Simulation summary

formula  symmetry  method  result
rhombohedral thallium magnesium rhodium fluoride Tl₂MgRh₃F₁₂  R3̄m  r²SCAN  average atomic basin volume of thallium from Bader analysis 34.1 Å3; average atomic basin volume of magnesium from Bader analysis 4.4 Å3; average atomic basin volume of rhodium from Bader analysis 12.9 Å3; average atomic basin volume of fluorine from Bader analysis 14.1 Å3
monoclinic bismuth magnesium oxide Bi₄MgO₉  P2/c  r²SCAN  average atomic basin volume of bismuth from Bader analysis 16.2 Å3; average atomic basin volume of magnesium from Bader analysis 5.3 Å3; average atomic basin volume of oxygen from Bader analysis 14.3 Å3
orthorhombic intermetallic PdPtAu₁₄  Amm2  r²SCAN  average atomic basin volume of palladium from Bader analysis 15.4 Å3; average atomic basin volume of platinum from Bader analysis 17.6 Å3; average atomic basin volume of gold from Bader analysis 17.3 Å3
orthorhombic C₄H₂F₂N₂O₃  P2₁2₁2₁  r²SCAN+rVV10  average atomic basin volume of carbon from Bader analysis 4.4 Å3; average atomic basin volume of hydrogen from Bader analysis 2.5 Å3; average atomic basin volume of oxygen from Bader analysis 17.5 Å3; average atomic basin volume of nitrogen from Bader analysis 13.7 Å3; average atomic basin volume of fluorine from Bader analysis 14.6 Å3
monoclinic intermetallic Ca₂AgAu  P2₁/m  r²SCAN  average atomic basin volume of calcium from Bader analysis 15.4 Å3; average atomic basin volume of silver from Bader analysis 34.6 Å3; average atomic basin volume of gold from Bader analysis 38.1 Å3
hexagonal intermetallic YbAgBi  P6₃mc  r²SCAN+rVV10  average atomic basin volume of ytterbium from Bader analysis 18.2 Å3; average atomic basin volume of silver from Bader analysis 23.7 Å3; average atomic basin volume of bismuth from Bader analysis 34.4 Å3
monoclinic actinium cadmium manganese oxide Ac₂CdMnO₆  C2/m  r²SCAN+U  average atomic basin volume of cadmium from Bader analysis 12.7 Å3; average atomic basin volume of manganese from Bader analysis 6.6 Å3; average atomic basin volume of actinium from Bader analysis 20.7 Å3; average atomic basin volume of oxygen from Bader analysis 12.4 Å3
monoclinic intermetallic Sr₃Zn₃In  C2/m  r²SCAN  average atomic basin volume of strontium from Bader analysis 23.5 Å3; average atomic basin volume of zinc from Bader analysis 33.7 Å3; average atomic basin volume of indium from Bader analysis 34.1 Å3
K2ScInI6  R3  r²SCAN+rVV10  average atomic basin volume of potassium from Bader analysis 23.4 Å3; average atomic basin volume of scandium from Bader analysis 11.5 Å3; average atomic basin volume of indium from Bader analysis 30.6 Å3; average atomic basin volume of iodine from Bader analysis 54.2 Å3
Sr3Zn3Al  C2/m  r²SCAN  average atomic basin volume of strontium from Bader analysis 23.2 Å3; average atomic basin volume of zinc from Bader analysis 34.4 Å3; average atomic basin volume of aluminum from Bader analysis 25.2 Å3
monoclinic intermetallic Ti₆PdAl₃  P2₁/m  r²SCAN  average atomic basin volume of titanium from Bader analysis 13.6 Å3; average atomic basin volume of palladium from Bader analysis 22.5 Å3; average atomic basin volume of aluminum from Bader analysis 19.4 Å3
SrAu4Sn  F-43m  r²SCAN  average atomic basin volume of strontium from Bader analysis 17.3 Å3; average atomic basin volume of gold from Bader analysis 21.5 Å3; average atomic basin volume of tin from Bader analysis 25.6 Å3